Simulation summary

TASK predicts that a Si dangling bond (backed by two C and one N) with Sb in place of the Si near the interface of nitrided SiO2 on 4H-SiC(11-20) (0.7 Å into the 4H-SiC from interface 2) (remark: one site in one model; shallow levels aren't counted) has an equilibrium defect charge for any Fermi-level position in the band gap of 4H-SiC of 0.00 e.